Simulation summary

Within r2SCAN+U, CuLi3Mn8O16 (space group Pmm2) is found to have a bulk modulus of 139 GPa. CuO2Pd (space group P2/m) was studied in r2SCAN+U, where its bulk modulus equals 172 GPa.